- CuSbSe (Pmn2$_1$, #31): LDA cell volume per atom 20.5 Å^3/atom